SnPt2SSe5, two-dimensional crystal, uniaxially strained in-plane by +1%, normal to a shortest lattice vector, remaining dimensions unchanged by GGA-PBE -> calculated smallest direct gap 1.247 eV